Computed values

Calculations on triclinic Li2C2O4·8H2O [P-1, No. 2] with r2SCAN+rVV10 yield a bulk modulus K of 28 GPa.
Calculations on CoWO3(SeO4) [Pmmn] with r2SCAN+U+rVV10 yield a largest atomic magnetic moment of 2.58 μB, a magnetization of 0.00 T and an energy by which FM order is favored over the best competing order of -6 meV per magnetic atom.
With r2SCAN meta-GGA, we obtain for monoclinic Fe3La2Sn5 [C2/m, No. 12] a heat of formation of -0.26 eV atom⁻¹.
With r2SCAN meta-GGA, we obtain for orthorhombic Si5Ti2 [Pmma, No. 51] a calculated bandgap of 0.00 eV.
With r2SCAN meta-GGA, we obtain for monoclinic BNb5Ru4 [C2/m, No. 12] a theoretical density of 9.57 g/cm^3, an E_hull (compound itself excluded from the hull) of 145 meV atom⁻¹, an atomization energy per atom of 6.63 eV atom⁻¹ and a density of states at the Fermi energy of 0.52 per eV per atom.
With r2SCAN+rVV10, we obtain for Ni2OH2 [P1] (remark: the magnetic order is undecided) a magnetic moment per atom of 0.29 μB/atom.
With r2SCAN meta-GGA, we obtain for tetragonal La2ScSi [I4/mmm, No. 139] a heat of formation of -0.50 eV atom⁻¹.
With r2SCAN+rVV10, we obtain for CuCr2S3Br [R-3m] a shear modulus G of 40 GPa and a tensile modulus of 103 GPa.
Calculations on MoSe [Pmm2] with r2SCAN+rVV10 yield a heat of formation of -0.50 eV atom⁻¹. Experiment gives MoSe (phase not stated) a formation enthalpy of -0.4132 eV/atom (298 K, fluorine combustion calorimetry).
With r2SCAN meta-GGA, we obtain for the monoclinic AlBrF4(210) surface [P21/c, No. 14] a surface formation energy of 0.43 J m-2.
With HSE06 fit to orders, we obtain for hexagonal La2MnNiO6 [P-62c, No. 190] (transition: Néel) a mean-field T_N from exchange constants fitted to magnetic orderings in HSE06 of 391 K, a Curie-Weiss temperature from HSE06 energy mapping of 85 K, a magnon band width W_mag (HSE06 fit to spin configurations) of 130 meV and a HSE06 magnon velocity vm by the energy-mapping method of 13.4 km s⁻¹. Experimentally, LaMn0.5Ni0.5O3 (alloy, orthorhombic, Pnma) has a Curie-Weiss temperature of 300 K.
Calculations on Mn2Au2O5 [C2] with r2SCAN+U yield a theoretical density of 8.71 g/cm^3 and an E_hull (compound itself excluded from the hull) of 26 meV atom⁻¹.